| Compound | Space group | System | Functional | Mean of the two principal surface stresses (tension positive) [N/m] |
|---|---|---|---|---|
| Remeika phase Sn₁₃Rh₄La₃(110) surface | - | terminated by a half layer of Rh₂Sn, with 3 Sn beneath | r²SCAN | 0.0 |
| TiNbO4 | Cm | (010) surface, ending in O over 2 O | r²SCAN | 0.8 |
| orthorhombic GaLaOS₂(111) surface | Pbcm, orthorhombic | GaS₂-terminated, with O beneath | r²SCAN | 1.2 |
| CuGa2AsTe2 | I-4m2 | (116) surface, ending in CuGa2AsTe2 over CuGa2AsTe2 | r2SCAN+rVV10 | 0.5 |
| monoclinic TiGeTe₆(201̄) surface | C2/m, monoclinic | Te-terminated, with Te and Te beneath | r2SCAN+rVV10 | 0.1 |
| YCuS2 | P212121 | (001) surface, ending in S over YCu | r²SCAN | 0.9 |
| rhombohedral hafnium titanium nitride Hf₃TiN₄(0001) surface | R3̄m, rhombohedral | terminated by a half layer of Ti, with N beneath | r²SCAN | -2.0 |
| V3Sn | Pm-3n | (100) surface, ending in half a plane of V over V2Sn | r²SCAN | 1.7 |
| tetragonal titanium telluride Ti₅Te₄(100) surface | I4/m, tetragonal | Te-terminated, with Ti beneath | r²SCAN | -0.5 |
| triclinic V₂S₃ (vanadium sesquisulfide) | P1̄, triclinic | (010)-oriented surface, VS₂-terminated, with V₂S₂ beneath | r²SCAN | 0.6 |
| C12H12F4O8Zn | P-1 | (110) surface, ending in H over H3O3 | r2SCAN+rVV10 | 0.1 |
| trigonal barium yttrium palladium arsenide BaYPd₂As₂(0001) surface | P3̄m1, trigonal | terminated by a half layer of Ba, with PdAs beneath | r²SCAN | 0.5 |
| half-Heusler BiPdYb(100) surface | - | terminated by a half layer of Pd, with YbBi beneath | r2SCAN+rVV10 | 0.5 |
| ZnTe (zinc telluride) | - | (100)-oriented surface, terminated by a half layer of Zn, with Te beneath | r2SCAN+rVV10 | -0.1 |
| orthorhombic Mg₅In₃ intermetallic | Fmmm, orthorhombic | (110)-oriented surface, Mg₅In₃-terminated, with Mg₅In₃ beneath | r²SCAN | 1.3 |
| orthorhombic TbAl₄ intermetallic | Imma, orthorhombic | (011)-oriented surface, terminated by a half layer of Al, with Al and Al beneath | r²SCAN | 1.9 |